First-principles data

1. gas-phase reaction MoCp2 + C6H5OH → MoH(OC6H5)Cp2, second reactant: a molecular model of a phenolic hydroxyl; surface modeled: an oxidised carbon mask, or a resist: ωB97X-D3(BJ) entropy of activation at 298 K and 1 bar relative to the separated reactants on the triplet path -173.5 J/(mol K), ΔZPVE from separated reactants to the transition state on the triplet PES -6.1 kJ mol⁻¹
2. gas-phase abstraction Mo((CH3)3CN)2Cl2 + OH → Mo(CH3C(CH2)(CH3)N)((CH3)3CN)Cl2 + H2O: ωB97X-D3(BJ) entropy change from separated reactants to the transition state on the doublet potential energy surface at 298 K and 1 bar -143.2 J/(mol K), zero-point energy correction to the activation enthalpy from separated reactants (doublet pathway) -5.9 kJ mol⁻¹
3. the gas-phase reaction Hf(N(CH3)2)3Cp + SiH(NH2)3 → HfH(N(CH3)2)3 + Si(NH2)3(cyclo[CHCHCHCHCH]), second reactant: a molecular model of a hydride on nitride; surface modeled: silicon nitride: ωB97X-D3(BJ) (remark: another of the model's groups binds in the highest saddle, which may lie too low) entropy of activation at 298 K and 1 bar (singlet pathway, from separated reactants) -219.2 J/(mol K), zero-point energy correction to the activation enthalpy from separated reactants (singlet pathway) 8.0 kJ mol⁻¹
4. gas-phase silyl group transfer between InF3 and SiHCl3 producing In(SiCl3)F2 and HF: ωB97X-D3(BJ) entropy of activation at 298 K and 1 bar (singlet pathway, from separated reactants) -154.4 J/(mol K), zero-point energy correction to the activation enthalpy from separated reactants (singlet pathway) -4.6 kJ mol⁻¹
5. gas-phase reaction Pt(CH3)(NH2)(CO)2 + NH3 → Pt(NH2)2(CO)2 + CH4: ωB97X-D3(BJ) entropy of activation at 298 K and 1 bar (singlet pathway, from separated reactants) -147.1 J/(mol K), zero-point energy correction to the activation enthalpy from separated reactants (singlet pathway) -8.6 kJ mol⁻¹
6. gas-phase silylation Sc(Me-amd)3 + SiH4 → Sc(Me-amd)2(SiH3) + HMe-amd, HMe-amd: N,N'-dimethylacetamidine, Me-amd: N,N'-dimethylacetamidinate: ωB97X-D3(BJ) entropy of activation at 298 K and 1 bar (singlet pathway, from separated reactants) -148.1 J/(mol K), zero-point energy correction to the activation enthalpy from separated reactants (singlet pathway) 0.8 kJ mol⁻¹
7. the gas-phase reaction MoCp2 + Si(OH)(CH3)(OSiH3)2 → MoH(OSi(CH3)(OSiH3)2)Cp2, second reactant: a molecular model of a silanol beside a methyl; surface modeled: a low-k organosilicate: ωB97X-D3(BJ) entropy of activation at 298 K and 1 bar (singlet pathway, from separated reactants) -226.1 J/(mol K), zero-point energy correction to the activation enthalpy from separated reactants (singlet pathway) 0.9 kJ mol⁻¹
8. TiH(CH3)Cl2 + SiH4 → TiH2(CH3)Cl + SiH3Cl (gas-phase ligand exchange): ωB97X-D3(BJ) entropy of activation at 298 K and 1 bar (singlet pathway, from separated reactants) -148.2 J/(mol K), zero-point energy correction to the activation enthalpy from separated reactants (singlet pathway) 5.2 kJ mol⁻¹
9. Pt(CH3)2(cod) + PH3 → PtH(CH3)2(PH2)(cod) (gas phase, oxidative addition), cod: 1,5-cyclooctadiene: ωB97X-D3(BJ) entropy of activation at 298 K and 1 bar (singlet pathway, from separated reactants) -167.4 J/(mol K), zero-point energy correction to the activation enthalpy from separated reactants (singlet pathway) 7.8 kJ mol⁻¹
10. SnH2(CH3)2 + SiH4 → SnH3(CH3) + SiH3CH3 (gas-phase ligand exchange): ωB97X-D3(BJ) entropy of activation at 298 K and 1 bar (singlet pathway, from separated reactants) -144.3 J/(mol K), zero-point energy correction to the activation enthalpy from separated reactants (singlet pathway) 5.9 kJ mol⁻¹
11. the gas-phase abstraction B(CH3)3 + CH3 → B(CH2)(CH3)2 + CH4: ωB97X-D3(BJ) entropy change from separated reactants to the transition state on the doublet potential energy surface at 298 K and 1 bar -127.9 J/(mol K), zero-point energy correction to the activation enthalpy from separated reactants (doublet pathway) -0.4 kJ mol⁻¹
12. gas-phase protolysis Pt(CH3)2(cod) + CH3CH(CH3)OH → Pt(CH3CH(CH3)O)(CH3)(cod) + CH4, cod: 1,5-cyclooctadiene: ωB97X-D3(BJ) entropy of activation at 298 K and 1 bar (singlet pathway, from separated reactants) -197.2 J/(mol K), zero-point energy correction to the activation enthalpy from separated reactants (singlet pathway) -7.0 kJ mol⁻¹
13. AlH(CH3)2 + BBr3 → AlH(CH3)Br + BBr2CH3 (gas-phase ligand exchange): ωB97X-D3(BJ) entropy of activation at 298 K and 1 bar (singlet pathway, from separated reactants) -180.3 J/(mol K), zero-point energy correction to the activation enthalpy from separated reactants (singlet pathway) 6.0 kJ mol⁻¹
14. gas-phase reaction SiF(NH2)3 + NH3 → Si(NH2)4 + HF: ωB97X-D3(BJ) entropy of activation at 298 K and 1 bar (singlet pathway, from separated reactants) -169.8 J/(mol K), zero-point energy correction to the activation enthalpy from separated reactants (singlet pathway) 7.3 kJ mol⁻¹
15. TaF5 + GeH4 → TaHF4 + GeH3F (gas-phase ligand exchange): ωB97X-D3(BJ) entropy of activation at 298 K and 1 bar (singlet pathway, from separated reactants) -130.0 J/(mol K), zero-point energy correction to the activation enthalpy from separated reactants (singlet pathway) 5.8 kJ mol⁻¹
16. gas-phase reaction CoCp2 + Si(OCH3)(OSiH3)3 → Co(CH3O)Cp + Si(OSiH3)3(cyclo[CHCHCHCHCH]), second reactant: a molecular model of a methoxy group; surface modeled: silica: ωB97X-D3(BJ) (remark: another of the model's groups binds in the highest saddle, which may lie too low) ΔS‡_quartet at 298 K and 1 bar versus separated reactants -223.7 J/(mol K), change in zero-point energy from the separated reactants to the quartet-path transition state 5.3 kJ mol⁻¹